1. TiSi2O6 with an amorphous structure, one CO2 molecule, lowest-energy site in one cell, centered 2.92 Å from the nearest atom of the pristine glass, shortest O–O contact 2.80 Å: PBE0-D3(BJ) on r2SCAN+rVV10 geometries (remark: not checked against measurements; a learned potential made the glass; for the intact gas, which may also react with the glass) incorporation energy E_inc (free-gas reference, negative means bound) -0.39 eV
2. a-InGaZnO (In:Ga:Zn = 2:1:3), O atom (bonded to 2 In and 2 Zn; 2.68 Å from the defect) at an O vacancy (charge 0; the missing O was bonded to 2 In and 2 Zn; nearest metals In at 1.6 Å, Zn at 1.8 Å, In at 2.3 Å, Zn at 2.5 Å and Zn at 3.4 Å): r2SCAN meta-GGA (remark: not checked against measurements; a learned potential made the glass; with the core hole its sign may differ) initial-state O 1s core-level shift (CLS) from the mean O binding energy in the defect-free film 0.51 eV, initial-state O 1s core-level shift (CLS) from the same atom's binding energy in the pristine structure 0.45 eV
3. dissociation of adsorbed HCOOH into adsorbed CHOH and O on CO-precovered Ir(111) (3.9 CO per nm²), surface cell area 1.03 nm²: harmonic transition-state theory on r2SCAN+rVV10//rev-vdW-DF2 (remark: the same calculation in rev-vdW-DF2 missed its lab check on clean surfaces' barriers) log10 of the forward rate constant in s⁻¹ at 200 °C 0.6, log10 of the forward rate constant in s⁻¹ at 300 °C 2.7, log10 of the forward rate constant in s⁻¹ at 400 °C 4.1, log10 of the site-normalized backward rate constant in s⁻¹ at unit coverages, 300 °C 4.9, decadic logarithm of the reactive sticking coefficient at 300 °C in the absence of blocking by the layer -6.4
4. freestanding (100)-oriented nonpolar Pbcn HfO2 thin film with a thickness of 6 cation layers, indexed using lattice parameters 4.9, 5.7 and 5.2 Å, applied biaxial strain of -1.5%, nothing adsorbed: r2SCAN+rVV10 (remark: not checked against measurements; it may have no barrier to the lower form; only metastable) γ_surf (mean of both faces, relative to the equally strained crystal) 2.48 J m⁻², energy difference ΔE relative to the undeformed monoclinic (P21/c) bulk crystal 873.0 meV per cation, E − E_min (E_min: lowest energy found for this film) 115 meV per cation, absolute difference in E_vac between the top and bottom surfaces 0.00 eV